Calculated properties

rhombohedral Mg4Au3Cu [R-3m], substitutional Ga impurity at the Au site (GaAu) (14-fold site), 1 out of 12
functional: PET-OMat-S (machine-learned potential)
substitution energy: 0.93 eV

monoclinic H6AlO4I [C2/c], substitutional S impurity at the I site (SI), 1 out of 4
functional: HSE06 hybrid DFT
substitution energy: 2.48 eV